DFT (r2SCAN) gives Al2In2SbAs3 (space group P3m1) a directional harmonic mean hole mass ⟨1/m_h*⟩⁻¹ of 0.173 m₀.

DFT (r2SCAN) predicts that IrZnF6 (space group R-3) has an enthalpy of formation of -2.0 eV atom⁻¹.

PET-OMat-S (machine-learned potential) gives CuCoVNb5 (space group Pmm2) (remark: without LO-TO splitting) an ω_max(Γ) of 289 cm-1.

DFT (r2SCAN) gives In2PtPdLa2N2 (space group P21/m) a DOS within ~0.4 eV of E_F of 0.325 states/eV per atom.

PBEsol+DMFT predicts that RuNiF6 (space group P312) has a calculated energy band gap of 1.6 eV.

DFT-LDA predicts that ZrGeO4 (space group Cmmm) has an average electron effective mass of 0.36 m₀.

DFT (PBEsol) predicts that NiRh2Sr2 (space group Immm) has a mean atomic volume of 21 Å^3/atom.

r2SCAN+rVV10 gives NbCu2CoAl2 (space group Pmma) a mean atomic volume of 13 Å^3/atom.

LDA+SOC gives As2SSe2 (space group C2/m) (P = 1 GPa) a directional harmonic mean hole mass ⟨1/m_h*⟩⁻¹ of 0.405 m₀.

DFT (PBEsol) predicts that SrPbMgH6 (space group P3m1) (+1.2% shear strain between [0001] and [1-100]) has a calculated minimum vertical band gap of 2.026 eV.

hybrid DFT (HSE06) predicts that tetragonal Zn3P2 (P = 10 GPa) has a calculated energy band gap of 1.1 eV. In experiments on Zn3P2 (tetragonal, P42/nmc) at ambient pressure, the band gap is 1.5 eV (direct).

mBEEF predicts that Mg4CsSbP2 (space group P4/mmm) has a mean atomic volume of 28 Å^3/atom.

DFT (PBEsol) gives SnSiO4 (space group Cmmm) a min. optical phonon freq. at Γ (imag. as negative) of 135.0 cm-1, a one-third of the trace of the high-frequency dielectric tensor of 4.078 and a static refractive index n(0) averaged over directions of 2.019.

PET-MAD-S 1.6+D3(BJ) (machine-learned potential) gives CsK2InBr4 (space group I4/mmm) (at 1 GPa) a mean atomic volume of 37 Å^3/atom.

TASK predicts that Cd4Hg2S3Se3 (space group P3m1) (in the unit cell of Hg2Zn4S3Se3) has a calculated energy band gap of 1.3 eV.

HSE06+D3 predicts that C12H12N2Te2 (space group P-1) (P = 3 GPa) has a d_max from C to its first coordination shell of 1.485 Å and a relative change in volume ΔV/V_0 of -16.24 %.

hybrid DFT (HSE06) gives ZnGeN2 (space group R3m) a calculated energy band gap of 0.5 eV. When ZnGeN2 (Pna21) is measured, the band gap is 3.3 eV (approximate value).

DFT (PBEsol) gives Mg2SrP2O8 (space group R-3) a calculated energy band gap of 5.4 eV.

DFT (r2SCAN) predicts that V2Mo2C3 (space group R3m) (P = 16 GPa) has a DOS within ~0.2 eV of E_F of 0.544 states/eV per atom.

DFT (PBEsol) gives CoBaSeSO8 (space group Cm) (++− spin pattern) a net magnetization of 0.1 μB per atom.

DFT (r2SCAN) gives SiNbO4 (space group I-4m2) a DOS within ~0.2 eV of E_F of 0.550 states/eV per atom.

vdW-DF3-opt2 predicts that RhCr (space group Pmma) has a DOS within ~0.2 eV of E_F of 1.032 states/eV per atom and an avg. Fermi velocity v_F of 3.454 10⁵ m/s.

PET-OMat-S (machine-learned potential) predicts that Ru5NiAl6 (space group Cmmm) has a mean atomic volume of 13 Å^3/atom.

DFT (PBEsol) gives Ir5Ni3 (space group Cmmm) a DOS within ~0.2 eV of E_F of 1.614 states/eV per atom.